orthorhombic Li3Ag2F12 [No. 35] by r2SCAN meta-GGA → max. atomic moment 0.38 Bohr magnetons, spontaneous magnetization 0.00 T, magnitude of the spin polarization at the Fermi level 0.0 %, energy by which FM order is favored over the best competing order -8.6 meV per magnetic atom
NaNO2 [Imm2] by HSE06 hybrid DFT → net spin moment 0.00 μ_B/atom
tetragonal Mn2Pt2Al [No. 139] by r2SCAN meta-GGA → max. atomic moment 3.89 Bohr magnetons, spontaneous magnetization 0.00 T, magnitude of the spin polarization at the Fermi level 0.0 %, energy by which FM order is favored over the best competing order -329 meV per magnetic atom
RbGe3AsS5 [Cc] by r²SCAN+rVV10 → net spin moment 0.00 μ_B/atom